cubic NbErPb2O6 (space group Fm-3m) by MVS -> electronic density of states near the Fermi level (within about 0.2 eV) 0.808 states/eV per atom, spin polarisation near the Fermi level -98.99 %, maximum local spin moment 3.706 μB
tetragonal LiAg4Sc5 (space group P4/mmm) by GGA-PBEsol -> electronic density of states near the Fermi level (within about 0.2 eV) 0.973 states/eV per atom
monoclinic CuAu6Fe2 (space group C2/m) by r²SCAN -> electronic density of states near the Fermi level (within about 0.2 eV) 0.589 states/eV per atom, spin polarisation near the Fermi level -59.95 %, maximum local spin moment 3.476 μB
rhombohedral Cu3Ag2 (space group R-3m), using the Rh2Cu3 cell parameters by r2SCAN+rVV10 -> electronic density of states near the Fermi level (within about 0.2 eV) 0.260 states/eV per atom
Fe4PtPd (space group F-43m), +2% uniaxial strain along [001] by BEEF-vdW -> electronic density of states near the Fermi level (within about 0.2 eV) 0.712 states/eV per atom, spin polarisation near the Fermi level -5.33 %, maximum local spin moment 2.372 μB
monoclinic MnCeOTe2 (space group C2/m) by GGA-PBEsol -> electronic density of states near the Fermi level (within about 0.2 eV) 1.804 states/eV per atom, spin polarisation near the Fermi level 54.48 %, maximum local spin moment 3.905 μB
orthorhombic AuCa2C (space group Cmcm) by r²SCAN -> electronic density of states near the Fermi level (within about 0.2 eV) 0.609 states/eV per atom
ScNbMnFe (space group P42/mmc), +4.5% biaxial strain in the (001) plane by PBEsol+SOC -> electronic density of states near the Fermi level (within about 0.2 eV) 0.926 states/eV per atom, maximum local spin moment 0.637 μB, magnitude of the largest atomic orbital magnetic moment 0.020 μB
tetragonal KSbSe2 (space group P4/mbm) by AM05 -> electronic density of states near the Fermi level (within about 0.2 eV) 0.670 states/eV per atom
cubic AlMo3 (space group Fm-3m) by r²SCAN -> electronic density of states near the Fermi level (within about 0.2 eV) 0.803 states/eV per atom, average vF 4.622 10⁵ m/s, Hill-averaged shear modulus GH 68.51 GPa, VRH Young's modulus 186.8 GPa, elastic modulus C11 271.8 GPa, elastic modulus C12 206.2 GPa
tetragonal Cu3SbSe4 (space group I-42m), ε = +2% along [001], all other strain components zero by OFR2 -> electronic density of states near the Fermi level (within about 0.2 eV) 0.346 states/eV per atom, strain energy Es 2.115 meV per atom, σ (uniaxial, tension positive) 1.726 GPa
hexagonal Ru2B3 (space group P6_3/mmc), (11-20)-plane biaxial strain: +1% by GGA-PBEsol -> electronic density of states near the Fermi level (within about 0.2 eV) 0.209 states/eV per atom, strain energy Es 3.898 meV per atom, average in-plane stress (tensile positive) 6.851 GPa
hexagonal Ni3Sb (space group P6_3/mmc), pressurized to 15 GPa by r²SCAN -> electronic density of states near the Fermi level (within about 0.2 eV) 0.671 states/eV per atom
tetragonal ordered Sn0.5Si1.5GeC (space group P-4m2) by GGA-PBEsol -> electronic density of states near the Fermi level (within about 0.2 eV) 0.185 states/eV per atom
rhombohedral Sn4CuPd2 (space group R-3m), (11-20)-plane biaxial strain: +2% by r2SCAN+SOC -> electronic density of states near the Fermi level (within about 0.2 eV) 0.363 states/eV per atom
tetragonal Hf3Ge2 (space group P4/mbm), under biaxial strain of -3.6% in the (001) plane, other dimensions fixed by HSE -> electronic density of states near the Fermi level (within about 0.2 eV) 0.446 states/eV per atom, strain energy Es 60.75 meV per atom, average in-plane stress (tensile positive) -15.55 GPa
Al3S4 (space group C2/m) by OFR2 -> electronic density of states near the Fermi level (within about 0.2 eV) 0.165 states/eV per atom
tetragonal PdMoTiHf (space group P4mm), (001)-plane biaxial strain: +1.2% by LDA+SOC -> electronic density of states near the Fermi level (within about 0.2 eV) 0.698 states/eV per atom, average vF 3.469 10⁵ m/s
orthorhombic AuBa (space group Pnma), ε = +1.5% along [010], all other strain components zero by r²SCAN -> electronic density of states near the Fermi level (within about 0.2 eV) 0.635 states/eV per atom, strain energy Es 0.929 meV per atom, σ (uniaxial, tension positive) 0.728 GPa
monoclinic InAgCoSb (space group P2/m) by mBEEF -> electronic density of states near the Fermi level (within about 0.2 eV) 0.518 states/eV per atom
Sc2Au2In3 (space group C2/m) by GGA-PBEsol -> electronic density of states near the Fermi level (within about 0.2 eV) 0.385 states/eV per atom
orthorhombic Pt2Co3Mo3 (space group Pmm2) by MN15-L -> electronic density of states near the Fermi level (within about 0.2 eV) 0.795 states/eV per atom, spin polarisation near the Fermi level -25.48 %, maximum local spin moment 2.187 μB
tetragonal Sn2Al4FeSc2 (space group I4/mmm) by HSE -> electronic density of states near the Fermi level (within about 0.2 eV) 0.232 states/eV per atom
orthorhombic Sn4PtIrCaSr (space group Amm2), (001)-plane biaxial strain: -0.5% by BEEF-vdW -> electronic density of states near the Fermi level (within about 0.2 eV) 0.400 states/eV per atom
tetragonal Au3Pt4Cr (space group I4/mmm) by BEEF-vdW -> electronic density of states near the Fermi level (within about 0.2 eV) 0.694 states/eV per atom, spin polarisation near the Fermi level 25.33 %, maximum local spin moment 2.899 μB
trigonal CuMgS2 (space group P3m1) by GGA-PBEsol -> electronic density of states near the Fermi level (within about 0.2 eV) 0.621 states/eV per atom, average vF 2.992 10⁵ m/s
cubic Al3Fe5 (space group Im-3m), under biaxial strain of +2% in the (001) plane, other dimensions fixed by HSE -> electronic density of states near the Fermi level (within about 0.2 eV) 0.251 states/eV per atom, spin polarisation near the Fermi level -9.65 %, maximum local spin moment 3.061 μB
hexagonal Bi2CuZr6 (space group P-62m) by HSE -> electronic density of states near the Fermi level (within about 0.2 eV) 0.608 states/eV per atom
trigonal PtRu7W2 (space group P3m1) by GGA-PBEsol -> electronic density of states near the Fermi level (within about 0.2 eV) 0.856 states/eV per atom
orthorhombic ZrBr2Cl (space group Amm2) by rev-vdW-DF2 -> electronic density of states near the Fermi level (within about 0.2 eV) 0.433 states/eV per atom
Sr5LaN4 (space group C2/m), +0.5% biaxial strain in the (100) plane by vdW-DF-cx (remark: doubtful: the average over energy may be far from the value at the Fermi level itself, and can even change the other way) -> electronic density of states near the Fermi level (within about 0.2 eV) 0.291 states/eV per atom
orthorhombic Bi2SnBa (space group Cmcm) by DFT-LDA -> electronic density of states near the Fermi level (within about 0.2 eV) 0.445 states/eV per atom